Calculated properties

| compound | space group | system | theory | remark | result |
|---|---|---|---|---|---|
| Hf3ZrCN3 | R3m | under uniaxial strain of +1% in the [0001] direction | PET-OMat-S (machine-learned potential) | - | strain energy 1.154 meV/atom; applied uniaxial stress (σ > 0 for tension) 3.098 GPa |
| ordered CdSe0.5S0.25Te0.25 | Pmm2 | under uniaxial strain of -1.5% in the [100] direction | PET-OMAD-S (machine-learned potential) | - | strain energy 0.908 meV/atom; applied uniaxial stress (σ > 0 for tension) -0.658 GPa |
| ZrTiO4 | I-4m2 | +2.4% uniaxial strain along [110], other dimensions held | rigid-ion Morse (force field) | - | strain energy 7.253 meV/atom; applied uniaxial stress (σ > 0 for tension) 7.328 GPa |
| PtCo3GeSi3 | Pm | (001) in-plane biaxial strain of +2.4%, no out-of-plane cell relaxation | vdW-DF-cx | doubtful: it includes the strain energy of another functional's geometry | strain energy 24.36 meV/atom |
| YNbO4 | I-4m2 | (100) in-plane biaxial strain of +2.4%, no out-of-plane cell relaxation | MACE-MPA-0 (machine-learned potential) | - | strain energy 16.63 meV/atom; mean in-plane stress σ∥ (positive = tensile) 6.759 GPa |
| Pb2ScNbO6 | Amm2 | uniaxially strained by +1.5% along [100], zero transverse strain | PET-OMAD-S+D3(BJ) (machine-learned potential) | - | strain energy 2.178 meV/atom; applied uniaxial stress (σ > 0 for tension) 3.383 GPa |
| Hf2TiNbN4 | R3m | -2% biaxial strain parallel to (0001) | PBEsol | doubtful | strain energy 13.60 meV/atom |
| Sc3InN4 | C2/m | -1.5% biaxial strain in the (001) plane, other dimensions held | SevenNet-0 (machine-learned potential) | - | strain energy 7.553 meV/atom; mean in-plane stress σ∥ (positive = tensile) -7.059 GPa |
| Ruddlesden-Popper Ba2SnO4 | I4/mmm | -3.6% biaxial strain in the (001) plane, other dimensions held | PBE | - | strain energy 35.23 meV/atom; mean in-plane stress σ∥ (positive = tensile) -10.03 GPa |
| A15 Ta3Au | - | -1.5% biaxial strain parallel to (110) | EAM (force field) | - | strain energy 5.617 meV/atom; mean in-plane stress σ∥ (positive = tensile) -3.176 GPa |
| CdAl2GeO6 | R3 | applied [1-100]–[11-20] shear of +1.5% | PBE | - | strain energy 0.690 meV/atom; shear component of the stress tensor 1.473 GPa |
| body-centered tetragonal ZnO | - | -0.5% biaxial strain parallel to (001) | PW91 | - | strain energy 0.249 meV/atom; mean in-plane stress σ∥ (positive = tensile) -0.761 GPa |
| ScZnAlO4 | R3m | -0.75% biaxial strain parallel to (0001) | rigid-ion Morse (force field) | - | strain energy 1.151 meV/atom; mean in-plane stress σ∥ (positive = tensile) -2.346 GPa |
| HfZr2NbO8 | P-4m2 | -3% biaxial strain parallel to (110) | PET-OMat-S (machine-learned potential) | - | strain energy 25.10 meV/atom; mean in-plane stress σ∥ (positive = tensile) -12.93 GPa |
| Bi6TeSe5 | P3m1 | -1% biaxial strain parallel to (0001) | PET-OMAD-S+D3(BJ) (machine-learned potential) | - | strain energy 0.787 meV/atom; mean in-plane stress σ∥ (positive = tensile) -0.465 GPa |
| PtNi3GeSi3 | Pm | under uniaxial strain of -1.5% in the [100] direction | SevenNet-l3i5 (machine-learned potential) | - | strain energy 0.959 meV/atom; applied uniaxial stress (σ > 0 for tension) -1.570 GPa |